{"compound": "Zr2AgAl2", "space_group": "P4/mbm, tetragonal", "method": "rev-vdW-DF2", "mean density of states in a window of roughly ±0.2 eV centred on EF [states/eV per atom]": 0.468}
{"compound": "TiNbAl", "space_group": "P6_3/mmc, hexagonal", "system": "(10-10) slab, film 7.9 angstroms in thickness", "method": "SCAN+rVV10", "remark": "doubtful", "mean density of states in a window of roughly ±0.2 eV centred on EF [states/eV per atom]": 0.937}
{"compound": "Y3PdAl3Si2", "space_group": "P-62m, hexagonal", "system": "(10-10) slab, film 5.9 angstroms in thickness", "method": "HSE", "mean density of states in a window of roughly ±0.2 eV centred on EF [states/eV per atom]": 0.280}
{"compound": "Ti4VGe3", "space_group": "I4/mcm, tetragonal", "system": "(101) slab, film 8.8 angstroms in thickness", "method": "HSE", "mean density of states in a window of roughly ±0.2 eV centred on EF [states/eV per atom]": 0.510}
{"compound": "TaIr2", "space_group": "Cmmm", "method": "r²SCAN", "mean density of states in a window of roughly ±0.2 eV centred on EF [states/eV per atom]": 0.425}
{"compound": "ScV2Ga4", "space_group": "I4/mmm, tetragonal", "system": "(101) slab, film 16.0 angstroms in thickness", "method": "HLE17", "mean density of states in a window of roughly ±0.2 eV centred on EF [states/eV per atom]": 0.774}
{"compound": "Zr2AsN", "space_group": "P4/mmm", "system": "(110) surface, 5.0 Å film", "method": "r²SCAN", "mean density of states in a window of roughly ±0.2 eV centred on EF [states/eV per atom]": 0.456}
{"compound": "Sc2TiAs3", "space_group": "I4/mmm, tetragonal", "method": "HSE", "mean density of states in a window of roughly ±0.2 eV centred on EF [states/eV per atom]": 0.281}
{"compound": "CaMgAuIn", "system": "film with its surfaces parallel to the (110) planes, film thickness ~12 Å, plane indexed on the ordered lattice, Zn replacing the outermost In atoms", "method": "r²SCAN", "remark": "doubtful", "mean density of states in a window of roughly ±0.2 eV centred on EF [states/eV per atom]": 0.554}
{"compound": "Ti4VPd3", "space_group": "P4/mmm", "system": "(110) surface, 8.1 Å film", "method": "HSE", "mean density of states in a window of roughly ±0.2 eV centred on EF [states/eV per atom]": 0.696}
{"compound": "TiTaMo2", "space_group": "Cmcm, orthorhombic", "system": "(001) slab, film 4.5 angstroms in thickness", "method": "WC", "mean density of states in a window of roughly ±0.2 eV centred on EF [states/eV per atom]": 1.526}
{"compound": "ordered Hf0.8Zr0.2C", "space_group": "I4/m, tetragonal", "system": "(110) slab, film 10.3 angstroms in thickness", "method": "r²SCAN", "mean density of states in a window of roughly ±0.2 eV centred on EF [states/eV per atom]": 0.116}
{"compound": "Y3Sc2", "space_group": "R-3m, rhombohedral", "system": "(11-20) slab, film 5.1 angstroms in thickness", "method": "DFT-LDA", "mean density of states in a window of roughly ±0.2 eV centred on EF [states/eV per atom]": 2.672}
{"compound": "Hf6CN5", "space_group": "Cmmm, orthorhombic", "system": "(010) slab, film 20.4 angstroms in thickness", "method": "r²SCAN", "mean density of states in a window of roughly ±0.2 eV centred on EF [states/eV per atom]": 0.249}
{"compound": "Ti2Co", "system": "film with its surfaces parallel to the (001) planes, slab thickness ca. 10 Å, Miller indices {100} referred to the underlying cubic lattice", "method": "MS-PBEl", "mean density of states in a window of roughly ±0.2 eV centred on EF [states/eV per atom]": 1.204, "spin polarisation in the vicinity of the Fermi level [%]": 58.94, "maximum spin magnetic moment on a single atom [μ_B]": 1.002}
{"compound": "Co3Ga", "system": "film with its surfaces parallel to the (100) planes, roughly 7 angstroms thick", "method": "v2-sregTM", "mean density of states in a window of roughly ±0.2 eV centred on EF [states/eV per atom]": 0.879, "spin polarisation in the vicinity of the Fermi level [%]": -56.29, "maximum spin magnetic moment on a single atom [μ_B]": 1.737}